compound	space group	functional	result
UIBr$_2$	Cmcm, orthorhombic	r2SCAN+rVV10	electron effective mass m* 0.52 m_0
Pd8In2As	Immm	r2SCAN	ρλ along the worst axis 22.1 ×10⁻¹⁶ Ω m²